Simulation summary

Ac$_{5}$Np$_{2}$O$_{12}$ (space group P1) was studied in r²SCAN+U, where its average partial charge on actinium by Bader partitioning equals 2.27 e, its average partial charge on neptunium by Bader partitioning equals 2.52 e and its average partial charge on oxygen by Bader partitioning equals -1.37 e.